Calculated properties

DFT (PBE) run on orthorhombic Lu2Co5RuB4 (No. 65) (remark: doubtful: it includes the strain energy of another functional's geometry) finished: energy of mixing from LuCo3B2 and LuRu3B2 in the P6/mmm structure = 14.93 meV/atom
SevenNet-l3i5 (machine-learned potential) run on Sn3SiGe4 (P3m1), neutral Sn vacancy (site 3 of 3), 32-atom cell, from the pure elements finished: defect formation energy = 1.23 eV
HSE06@PBE run on monoclinic ordered Sb2S2.5Se0.5 (No. 8), ultrathin sheet, number of layers: 2 finished: computed band gap = 0.68 eV
DFT (LDA) run on tetragonal ordered PbZr0.5Ti0.5O3 (No. 99), neutral Pb vacancy (site 1 of 2), 30-atom host supercell finished: mean outward shift of the defect site's first shell of neighbours = 0.086 Å, largest shift of a host atom = 0.189 Å
PBE+D3 run on monoclinic As2S3 (No. 14), ultrathin sheet, number of layers: 2 finished: ionization potential = 5.46 eV
vdW-DF run on (001)-oriented monoclinic FeCoNi surface (No. 10), 12.2 Å slab finished: net moment = 1.69 μB per atom
AM05 run on (010)-oriented orthorhombic CoNiGeSi surface (No. 31), 16.0 Å slab (remark: doubtful: it includes the strain energy of another functional's geometry) finished: surface energy = 2.46 J/m²
DFT (PBE) run on Y2O3 (R-3c), (0001) surface, 7.6 Å film finished: surface energy = 1.34 J/m² [experiment: Y2O3 (cubic, Ia-3): mean surface energy = 1.66 J/m² (surface enthalpy)]
PET-MAD-S 1.6 (machine-learned potential) run on orthorhombic YSc6InN8 (No. 65), neutral antisite In on the Sc sublattice (site 2 of 3), 32-atom cell, chemical potentials of the pure elements finished: defect formation energy = 4.51 eV
DFT (r2SCAN) run on monoclinic La3YO6 (No. 6) (remark: doubtful: it includes the strain energy of another functional's geometry) finished: energy of formation = -3.77 eV per atom
PBE+D3(BJ) run on rhombohedral PbSiAs2 (No. 160), ultrathin sheet, number of layers: 2 finished: mean distance to the nearest neighbour = 2.462 Å, height between the outermost atoms = 13.63 Å, mean spacing of the layers = 8.716 Å
DFT (PBEsol) run on hexagonal LaPd2In (No. 194) finished: density of states within about 0.4 eV of the Fermi level = 0.531 states/eV per atom